crystal  symmetry  system  functional  result
InAsTe<sub>3</sub>  R3m, No. 160  -  rev-vdW-DF2  formation energy per atom -0.12 eV/atom
Y2MgZn3  P-3m1  (10-13) surface  DFT (r2SCAN)  γ<sub>surf</sub> 1.21 J/m^2